Calculated properties

According to CHGNet 0.3.0+D3(BJ) (machine-learned potential), ZrMoO5 [C2/c, #15] has a VRH shear modulus G of 20.40 GPa, a Young's modulus E in the Hill approximation of 52.86 GPa, a Poisson's ratio νH in the Hill approximation of 0.296, a longitudinal wave speed cL in a polycrystal of 4.250 km/s, a polycrystalline transverse sound velocity of 2.290 km/s and an elastic Debye temperature θD of 300.2 K.

According to r2SCAN+D3(BJ), a N dopant on an O site (site 8 of 8) in MgSn3Zn4O8 [Pm, #6] (1 in 16) has an a of 6.701 Å, a lattice constant b of 4.163 Å, a cell parameter along the c axis of 8.714 Å, a mean dopant–neighbour distance over the 4 closest atoms of 2.075 Å and a volume change per atom of -1.801 %.

According to rev-vdW-DF2, neutral Cr on the Rh site in Cr2RhN [P-6m2, #187] (36-atom cell) has a DOS within ~0.4 eV of EF of 0.914 states/eV per atom.

According to hybrid DFT (HSE06), a neutral vacancy on the In sublattice (next to 4 Ag, 4 In and 4 Sn) in AgIn2Sn2 [I4mm, #107] (25-atom cell) has a DOS within ~0.4 eV of EF of 0.380 states/eV per atom.

According to DFT (LDA), neutral La on the Ca site in Ca2LaN2 [R-3m, #166] (35-atom cell, from the pure elements) (remark: doubtful: it includes the strain energy of another functional's geometry) has an E_f of -0.56 eV.

According to DFT (r2SCAN), the (100) surface of MgPt2Al [I4/mmm, #139] (8.2 Å film) has a γ_surf of 1.52 J/m².

According to DFT (LDA), a (100)-oriented slab of Ti2MoAl3 (about 8 Å thick (on the ordered crystal's own axes), with Si for the outermost Al) has a DOS within ~0.2 eV of EF of 0.648 states/eV per atom.

At the hybrid DFT (HSE06) level, an In dopant on a Cd site (next to 4 S) in Cd2Zn4S5Se [Pm, #6] (1 in 4) shows a computed widest gap in the density of states around EF of 1.926 eV and a computed gap between the highest occupied and lowest unoccupied levels of 0.000 eV.

According to N12, Mn3Fe6Co2Ni4 [P-1, #2] (remark: doubtful: it includes the strain energy of another functional's geometry) has an alloy formation enthalpy from the R-3m parent compounds MnFe2Co2 and MnFe2Ni2 of -2.534 meV per atom.

According to HISS, the (010) surface of TiAs2-type hafnium diantimonide (11.2 Å film) has an E_vac − EF of 4.45 eV.

According to DFT (PBEsol), Zn4Cd2SnO8 [I4/mmm, #139] has a highest phonon frequency at q = 0 for the cell used in the calculation of 576.6 cm^-1.

At the hybrid DFT (HSE06) level, neutral Ge on the Pd site in NbPdGe [P-62m, #189] (27-atom cell, from the pure elements) (remark: doubtful: it includes the strain energy of another functional's geometry) shows an E_f of 1.59 eV.

According to DFT (PBEsol), BaTa2S6 [C2/m, #12] has a computed energy gap of 1.09 eV.

According to DFT (PBEsol), the (100) surface of VAlO3 [P2_1/m, #11] (14.7 Å film) (remark: not the ground state) has a γ_surf of 1.42 J/m².

At the hybrid DFT (HSE06) level, Si2GeO6 [Cm] (remark: doubtful: it includes the strain energy of another functional's geometry) shows an alloy formation enthalpy from the C2/m parent compounds GeO2 and SiO2 of 25.76 meV per atom.

At the DFT (PBEsol) level, a Bi dopant on a Sn site in stannite Cu2HgSnSe4 (1 in 5) shows a computed gap between the highest occupied and lowest unoccupied levels of 0.000 eV.